Simulation summary

compound & system & theory & remark & energy relative to the bulk rutile (P42/mnm) phase and free H2O at 0 K [meV per cation] & energy of the crystal that it was cut from relative to the bulk rutile (P42/mnm) phase [meV per cation] \\
\hline
free-standing brookite TiO2 nanosheet with (010) faces and 6 cation layers & planes indexed using lattice constants 9.2, 5.4, 5.1 Å, after adsorption of 2 H2O on each face of the 47 Å² cell & r2SCAN+rVV10 & not checked against measurements; these methods wrongly put other TiO2 phases below rutile & 70.5 & -15.8 \\